DFT results

We ran r2SCAN meta-GGA on hexagonal aluminium nitride (space group P6$_{3}$mc, #186) (WZ, [2-1-13] tension, other σ$_{ij}$ = 0) (remark: on a k-mesh that may miss the band edges) and found that its calculated band gap (at 25% tensile strain) is 2.82 eV and its calculated band gap (at 26.2% tensile strain) is 2.77 eV.
When the reaction Hf(NMe2)4 → HfC8H24N4(H)* (in which the surface's O-H bond parts, with what it took from the surface in brackets; Hf(NMe2)4 = tetrakis(dimethylamido)hafnium) at a full inhibitor layer of ethanol (bound by EtOH + OH* → C2H5O* + H2O; 5.9 per nm²), less one molecule per cell, on a-HfO$_{2}$ with a surface OH coverage of 6.7 per nm² (1.19 nm² periodic slab model) is calculated with r2SCAN+rVV10 (remark: one patch of a glass that a learned potential made), the Bader charge of the reacting O atom at the transition state is -1.33 e, the Bader charge of the reacting H atom at the transition state is 0.56 e and the Bader charge of the reacting N atom at the transition state is -1.23 e.
We ran rev-vdW-DF2 on Al(N(CH3)3) adsorbed on Al/Sc-terminated Al3Sc(111) and found that its work function change on adsorption (one adsorbate per 1.16 nm²) is -1.53 eV and its highest harmonic wavenumber of the adsorbate is 3030 cm-1.
When a Ga atom (with a share of the trapped electrons; neighbours O at 1.95, 1.98 and 2.02 Å; nearest metal In at 2.84 Å; 4.28 Å from the defect) at an O vacancy holding one H (charge -1; as H on metal; the missing O was bonded to 1 In and 2 Ga; nearest metals Ga at 1.6 Å, Ga at 2.2 Å, In at 2.5 Å, Ga at 2.7 Å and Ga at 3.5 Å) in amorphous In-Ga-Zn oxide (In:Ga:Zn = 2:3:1) is calculated with r2SCAN meta-GGA (remark: a learned potential made the glass; it may ionize in a larger cell; metals trap two of the electrons, and in HSE06 such forms are almost never as stable as charge +1), the gain of s electrons in the atom's sphere (relative to the same atom without the defect) is 0.17.
We ran CCSD(T)//ωB97X-D3(BJ) on the gas-phase dissociation AlH2(vinyl) → AlH(vinyl) + H (remark: not checked against measurements) and found that its bond dissociation energy at 0 K is 3.63 eV.
When an In atom (bonded to 5 O; 3.31 Å from the defect) at an O vacancy (charge +2; the missing O was bonded to 1 In, 1 Ga and 1 Zn; nearest metals Zn at 2.0 Å, In at 2.3 Å, Ga at 2.5 Å, Zn at 3.1 Å and In at 3.3 Å) in amorphous InGaZnO4 (cooled at 270 K/ps) is calculated with HSE06 on r2SCAN geometries (remark: such values missed their lab check, which had only other elements; a learned potential made the glass; the sign means little, as η is near 1), the quadrupole coupling C_Q of ¹¹⁵In is -162 MHz.
When butanal adsorbed on amorphous Si3N4 with 4.3 NH2 and 4.3 NH per nm² (intact molecule, surface coverage 0.86 nm^-2) is calculated with rev-vdW-DF2//r2SCAN+rVV10 (remark: not checked against measurements; one small patch, and a learned potential made the glass; the surface is metastable, as it has a lower form; at best metastable, as a reacted form is lower in r2SCAN+rVV10), the adsorption energy (negative if bound) is -0.69 eV.
We ran binary-encounter-Bethe (BEB) theory on Hartree-Fock orbitals with an ωB97M-V threshold on gaseous IrCl3Br (name: bromotrichloroiridium) (remark: not checked against measurements; Hartree-Fock's electronic state may differ from DFT's; a ground state's spin is unsure) and found that its total electron-impact ionization cross section at 100 eV is 16.0 Å², its total electron-impact ionization cross section at 200 eV is 12.7 Å², its total electron-impact ionization cross section at 500 eV is 7.39 Å² and its total electron-impact ionization cross section at 1000 eV is 4.47 Å².
When trigonal Al$_{3}$Ni$_{2}$ (space group P-3m1, #164) is calculated with r2SCAN meta-GGA, the bulk modulus (uniform strain with no internal relaxation) is 145 GPa.
We ran harmonic transition-state theory on rev-vdW-DF2 on the elementary step Mo(NH$_{3}$)(PF$_{3}$)* → Mo(NH$_{2}$)(PF$_{3}$)* + H* on β-Mo$_{2}$N(001) (Mo/N termination) (remark: this method missed its lab check on barriers) and found that its log10 of the forward rate constant in s⁻¹ (200 °C) is 6.5, its log10 of the forward rate constant in s⁻¹ (300 °C) is 7.5, its log10 of the forward rate constant in s⁻¹ (400 °C) is 8.2 and its log10 of the backward rate constant in s⁻¹ (300 °C, per site at unit coverages) is -1.6.
We ran PBE0-D3(BJ)/SMD//B3LYP-D4 with no outer waters and a literature proton hydration energy on [Fe(C$_{2}$H$_{6}$O$_{7}$P$_{2}$)(OH)(H$_{2}$O)$_{3}$] = [Fe(C$_{2}$H$_{5}$O$_{7}$P$_{2}$)(OH)(H$_{2}$O)$_{3}$]⁻ + H⁺ in aqueous solution (ligand, in any protonation state: 1-hydroxyethane-1,1-diphosphonate) (remark: the same calculation in ωB97M-V/SMD missed its lab check; the method's mean absolute error on like measurements is 4.1 log units) and found that its pKa at 25 °C is 3.5.
When the electron-induced cleavage of a free SiH$_{2}$(AsH$_{3}$) molecule into neutral SiH$_{2}$, the AsH$_{3}$⁺ fragment ion and 2 outgoing electrons is calculated with r2SCAN-D4//ωB97X-D3(BJ) (remark: not checked against measurements), the thermochemical threshold energy at 0 K is 10.69 eV.
We ran r2SCAN+rVV10 on the Mo/o-Hf$_{0.5}$Zr$_{0.5}$O$_{2}$/Mo stack in short circuit ((001)-oriented Pca2_1 film, (110)-oriented metal) (8 cation planes thick, ordered alloy, at -2% biaxial strain, bcc Mo strained to fit the film, abrupt single-domain model, polarization counted from cubic fluorite, at the interface that the polarization points away from) (remark: not checked against measurements) and found that its distance from the film's outermost cations to the electrode's first plane is 2.83 Å, its buckling of the electrode's first plane is 0.33 Å, its Bader charge of the nearer half of the electrode is 3.09 e/nm², its mean Bader charge of the film's outermost O is -1.24 e and its greatest height of the film's O beyond its outermost cations is 1.42 Å.
When the reaction step Ta(NH)Cl$_{2}$(ad) → Ta(HCl)NCl(ad) over ε-TaN(10-11) with nitrogen termination is calculated with RPBE//rev-vdW-DF2 (remark: this method puts whole depositions too far uphill), the reaction energy (each species adsorbed separately) is 2.38 eV.
We ran DFT-LDA on layered hexagonal (held flat) AlN with Ge on 6.25% of the cation sites and compensating vacancies on 2.08% of the cation sites (stress-free, one quasi-random Al44Ge3N48 cell) (remark: not checked against measurements) and found that its energy relative to the wurtzite phase is 187.6 meV per formula unit.
We ran r2SCAN meta-GGA on Pca2₁ ZrO$_{2}$ with 3.12% Ca on cation sites, compensated by vacancies on 1.56% of O sites (single-domain (111) epitaxial film at 0% in-plane biaxial strain, single Zr$_{31}$CaO$_{63}$ SQS, 1 ∥ long axis, 3 ∥ polarization defined relative to the fluorite phase) (remark: not checked against measurements) and found that its elastic constant C11 is 341 GPa, its elastic constant C22 is 373 GPa, its elastic constant C33 is 373 GPa, its elastic constant C23 is 125 GPa, its elastic constant C13 is 104 GPa and its elastic constant C12 is 134 GPa.
We ran RPBE//rev-vdW-DF2 on the elementary step SiH$_{2}$Br$_{2}$* + * → SiHBr$_{2}$* + H* on Mo(111) (remark: not checked against measurements) and found that its reaction energy (each species adsorbed separately) is -2.23 eV.
We ran B2GP-PLYP-D3(BJ)//ωB97X-D3(BJ) on the gas-phase dissociative electron attachment e⁻ + 4-MeOC6H4NH2 → C7H7O⁻ (SMILES COc1cc[c]cc1) + NH2 (parent molecule: 4-methoxyaniline) (remark: not checked against measurements) and found that its thermochemical threshold energy at 0 K is 3.34 eV.
We ran rev-vdW-DF2 on an adatom of O on free-standing monolayer ZrNCl (β) (remark: the same atoms are lower as another defect; not checked against measurements) and found that its binding energy of the free neutral atom to the sheet (positive if bound) is 1.88 eV.
We ran r2SCAN molecular dynamics on a recoiling S atom in MoS2 (2H polytype, bonded to 3 Mo, 150-atom cell at 0 K, at r2SCAN+rVV10's lattice, kicked about 3° off [000-1], 128° from pointing at a bonded neighbour, on a line that passes 0.2 Å from the Mo atom 4.7 Å ahead, one trajectory after a recoil of 8.29 eV) and found that its potential energy over the perfect crystal's (at 39.35 fs) is 7.28 eV, its potential energy over the perfect crystal's (at 60.58 fs) is 7.54 eV, its potential energy over the perfect crystal's (at 87.12 fs) is 6.97 eV, its potential energy over the perfect crystal's (at 134.9 fs) is 7.43 eV, its potential energy over the perfect crystal's (at 198.6 fs) is 7.06 eV and its potential energy over the perfect crystal's (at 294.15 fs) is 6.80 eV.
When an O atom (bonded to 2 In and 2 Zn at 1.96 to 2.16 Å) in a-InGaZnO (In:Ga:Zn = 2:1:2) (sample 3, generated by quenching, no defect introduced) is calculated with HSE06 on r2SCAN geometries (remark: such values missed their lab check; a learned potential made the glass; the sign means little, as η is near 1), the quadrupole coupling C_Q of ¹⁷O is -2.87 MHz.
When an Cu atom dissolved interstitially in amorphous Cu$_{50}$Zr$_{50}$ (relaxed from the largest voids, site-averaged) is calculated with r2SCAN meta-GGA (remark: not checked against measurements; a learned potential made the glass), the solution energy (against bulk Cu) is 0.03 eV.
When the gas-phase protolysis BBr3 + CH3OH → BBr2OCH3 + HBr is calculated with ωB97X-D3(BJ), the B-Br distance (reacting bond in the first reactant) is 1.89 Å, the B-Br Mayer bond order (reacting bond in the first reactant) is 1.38, the Hirshfeld charge on the B in the first reactant is 0.09 e, the H-O distance (reacting bond in the second reactant) is 0.96 Å and the H-O Mayer bond order (reacting bond in the second reactant) is 0.98.
When the α-Al$_{2}$O$_{3}$(0001)-supported Re_4 cluster (bare support) (most stable cluster geometry obtained, surface reaction not included) is calculated with GGA-PBEsol (remark: the same calculation in r2SCAN+rVV10 missed its lab check), the binding energy per atom against isolated adatoms (positive if bound) is 3.78 eV, the energy to detach one atom as an isolated adatom is 5.17 eV, the energy per atom relative to the bulk metal is 3.52 eV, the binding energy per atom against free atoms (positive if bound) is 5.27 eV and the energy to split into adsorbed clusters of 2 and 2 atoms is 4.26 eV.